First-principles data

rev-vdW-DF2 run on Hf₂TiS₆ [P3̄m1] finished: energy of formation = -1.71 eV per atom
r2SCAN meta-GGA run on Lu₂B [Fm3̄m] finished: energy of formation = -0.08 eV per atom
DFT (PBEsol) run on CdAt2 [I-42d] finished: energy of formation = -0.58 eV per atom
RPA@r²SCAN run on ZrV4Mo [F-43m] finished: energy of formation = 0.00 eV per atom
DFT (PBEsol) run on Sc₃GaAl₂N₆ [P3̄m1] finished: energy of formation = -1.45 eV per atom
OFR2 run on Mo₂RuNi [Cmmm] finished: energy of formation = 0.03 eV per atom
r²SCAN+rVV10 run on NbVN [P31m] finished: energy of formation = -1.10 eV per atom
r²SCAN+D4 run on In₄PAs₃ [P4̄m2] (remark: doubtful: it includes the strain energy of another functional's geometry) finished: energy of formation = -0.37 eV per atom
DFT-LDA run on LaSi₂NbO₈ [I4̄] (remark: doubtful: it includes the strain energy of another functional's geometry) finished: energy of formation = -3.18 eV per atom
r2SCAN meta-GGA run on Pb2GeS2Se [I4/mmm] finished: energy of formation = -0.47 eV per atom
DFT (PBEsol) run on Ta₅NbC₂N₄ [Amm2] finished: energy of formation = -1.01 eV per atom
PET-OMAD-S (machine-learned potential) run on Ti₄N [Pm3̄m] finished: energy of formation = -0.84 eV per atom
PET-MAD-S 1.6 (machine-learned potential) run on InAl2GaBAs5 [Cm] finished: energy of formation = -0.32 eV per atom
DFT (PBEsol) run on CaLaZn4 [F-43m] finished: energy of formation = -0.28 eV per atom
DFT (PBEsol) run on GaIn4N5 [I-4m2] finished: energy of formation = -0.08 eV per atom
HSE06 hybrid DFT run on Nb3Mo3AgAl [Pmm2] (remark: doubtful: it includes the strain energy of another functional's geometry) finished: energy of formation = 0.08 eV per atom
DFT-LDA run on Ga2PbBr6 [R3] (remark: doubtful: it includes the strain energy of another functional's geometry) finished: energy of formation = -1.03 eV per atom
r²SCAN+D3(BJ) run on Ga2Al2PAs3 [Cm] finished: energy of formation = -0.54 eV per atom
DFT (PBEsol) run on Cs₂BaCa₂Se₄ [C2/m] finished: energy of formation = -1.62 eV per atom
r2SCAN meta-GGA run on CdZn₃Se₃Te [Cm] finished: energy of formation = -0.71 eV per atom
PBEsol+D3(BJ) run on In₂Al₃P₄As [Imm2] (remark: doubtful: it includes the strain energy of another functional's geometry) finished: energy of formation = -0.34 eV per atom
BEEF-vdW run on NiAu₄Ag [P4/mmm] finished: energy of formation = 0.01 eV per atom
r2SCAN meta-GGA run on BaNb₂O₆ [C2/m] finished: energy of formation = -3.09 eV per atom
MS2 run on cubic BaF₂ [Fm3̄m], started as C2/m (remark: doubtful: it includes the strain energy of another functional's geometry) finished: energy of formation = -3.82 eV per atom [measured: formation enthalpy = -1208 kJ/mol (298 K)]
DFT (PBEsol) run on K3VS2Se2 [Cmm2] finished: energy of formation = -1.03 eV per atom
optB88-vdW run on PtSeSO₈ [Cm] (remark: doubtful: it includes the strain energy of another functional's geometry) finished: energy of formation = -0.78 eV per atom
rVV10 run on SnTi2S5Se [Cm] finished: energy of formation = -1.04 eV per atom
PET-MAD-S 1.6+D3(BJ) (machine-learned potential) run on Li₂CdSnTe₄ [I4̄] finished: energy of formation = -0.68 eV per atom
r²SCAN+rVV10 run on CaBiO₂Cl [Cmcm] (remark: doubtful: it includes the strain energy of another functional's geometry) finished: energy of formation = -2.29 eV per atom
r2SCAN meta-GGA run on NiCuAl₂ [P6̄m2] finished: energy of formation = -0.31 eV per atom
TM run on scheelite-type LaAsO₄ finished: energy of formation = -2.50 eV per atom [measured: LaAsO4 (P21/c): formation enthalpy = -2.6894 eV/atom (298 K)]
r2SCAN meta-GGA run on InNbO₄ [Cmmm] finished: energy of formation = -2.50 eV per atom